First-principles data

## tetragonal NaCd<sub>2</sub>BO<sub>4</sub> (I-42m)
HSE06 results
computed band gap: 2.74 eV